Computed values

CdGeHf2Cl12 (space group #166)
functional: r2SCAN
remark: doubtful: it includes the strain energy of another functional's geometry
energy of mixing from CdHfCl6 and GeHfCl6 in the R-3m structure: -0.839 meV/atom